DFT results

ferroelectric Pca2_1 Hf0.5Zr0.5O2(001) film sandwiched between Ti-terminated TiN(111) electrodes under short-circuit conditions, 8 cation planes thick, ordered alloy, rock-salt TiN strained to fit the film, abrupt single-domain model, polarization counted from cubic fluorite, with 1/6 O added for each outermost cation at its top interface, polarized toward the top interface, at the interface that the polarization points away from
functional: r²SCAN+rVV10
remark: not checked against measurements
distance from the film's outermost cations to the electrode's first plane: 2.78 Å
buckling of the electrode's first plane: 0.15 Å
Bader charge of the nearer half of the electrode: 6.18 e/nm²
mean Bader charge of the film's outermost O: -1.40 e
greatest height of the film's O beyond its outermost cations: 1.67 Å

a shorted capacitor of polar (Pca21) Hf0.5Zr0.5O2 (001) between Rh(111) electrodes, 8 cation planes thick, ordered alloy, fcc Rh strained to fit the film, abrupt single-domain model, polarization counted from cubic fluorite, at the interface that the polarization points toward
functional: r²SCAN+rVV10
remark: not checked against measurements; the electrode is strained by up to 5.4%
distance from the film's outermost cations to the electrode's first plane: 2.46 Å
buckling of the electrode's first plane: 0.42 Å
Bader charge of the nearer half of the electrode: -1.93 e/nm²
mean Bader charge of the film's outermost O: -1.22 e
greatest height of the film's O beyond its outermost cations: 0.36 Å

short-circuited Ru(0001)/Pca2_1-Hf0.5Zr0.5O2(111)/Ru(0001) heterostructure, 6 cation planes thick, ordered alloy, hcp Ru strained to fit the film, abrupt single-domain model, polarization counted from cubic fluorite, with 1 O removed for each outermost cation at its top interface, polarized away from the top interface, at the interface that the polarization points away from
functional: r²SCAN+rVV10
remark: not checked against measurements
distance from the film's outermost cations to the electrode's first plane: 2.38 Å
buckling of the electrode's first plane: 0.19 Å
Bader charge of the nearer half of the electrode: -5.24 e/nm²

short-circuited Pt(001)/PbTiO3(001)/Pt(001) capacitor with a tetragonal P4mm film, 17 cation planes thick, ending in PbO, fcc Pt strained to fit the film, single domain, with Ba in place of all the outermost cations at its top interface, polarized toward the top interface, at the interface that the polarization points toward
functional: r²SCAN+rVV10
remark: not checked against measurements
distance from the film's outermost cations to the electrode's first plane: 2.99 Å
buckling of the electrode's first plane: 0.03 Å
Bader charge of the nearer half of the electrode: -2.90 e/nm²
mean Bader charge of the film's outermost O: -1.24 e
greatest height of the film's O beyond its outermost cations: -0.50 Å

shorted parallel-plate capacitor made of (0001)-oriented WZ Ga0.67Sc0.33N and (111)-oriented, nitrogen-terminated NbN electrodes, t = 8 cation layers, cation-ordered alloy (minority species in zigzag chains), NbN (B1) strained to lattice-match the film, abrupt monodomain model, P directed away from this interface
functional: r²SCAN+rVV10
remark: not checked against measurements; the electrode is strained by up to 6.2%; an electrode reconstructed
distance from the film's outermost cations to the electrode's first plane: 2.94 Å
buckling of the electrode's first plane: 0.24 Å
Bader charge of the nearer half of the electrode: 1.40 e/nm²
mean Bader charge of the film's outermost N: -1.62 e
greatest height of the film's N beyond its outermost cations: 0.72 Å

a shorted capacitor of wurtzite AlN (0001) between Mo(110) electrodes, 10 cation planes thick, bcc Mo strained to fit the film, abrupt single-domain model, at the interface that the polarization points toward
functional: r²SCAN+rVV10
remark: not checked against measurements
distance from the film's outermost cations to the electrode's first plane: 2.59 Å
buckling of the electrode's first plane: 0.13 Å
Bader charge of the nearer half of the electrode: -4.03 e/nm²
mean Bader charge of the film's outermost N: -2.39 e
greatest height of the film's N beyond its outermost cations: -0.61 Å

short-circuited Pt(111)/wurtzite Al0.67Sc0.33N(0001)/Pt(111) capacitor, 8 cation planes thick, ordered alloy with zigzag chains of the rarer cation, fcc Pt strained to fit the film, abrupt single-domain model, with Si in place of all the outermost cations at its top interface, polarized away from the top interface, at the interface that the polarization points toward
functional: r²SCAN+rVV10
remark: not checked against measurements
distance from the film's outermost cations to the electrode's first plane: 2.41 Å
buckling of the electrode's first plane: 0.09 Å
Bader charge of the nearer half of the electrode: -5.27 e/nm²
mean Bader charge of the film's outermost N: -2.18 e
greatest height of the film's N beyond its outermost cations: -0.45 Å

slab of Pca2_1 Hf0.5Zr0.5O2(111) in contact on both sides with the (111) surface of short-circuited aluminum electrodes, 6 cation planes thick, ordered alloy, fcc Al strained to fit the film, abrupt single-domain model, polarization counted from cubic fluorite, at the interface that the polarization points toward
functional: r²SCAN+rVV10
remark: not checked against measurements
distance from the film's outermost cations to the electrode's first plane: 2.84 Å
buckling of the electrode's first plane: 0.58 Å
Bader charge of the nearer half of the electrode: 1.57 e/nm²
mean Bader charge of the film's outermost O: -1.46 e
greatest height of the film's O beyond its outermost cations: 0.88 Å